Simulation summary

Task: estimate the DFT-HSE06 result for Mo on a lattice site in Si (defect charge -1, spin magnetic moment 1 μ_B) (remark: from a small supercell, whose images affect the defect strongly; the force constants are rough).
Answer: Mo–Si stretching force constant for the 4 nearest Si neighbors 10.2 eV/Å²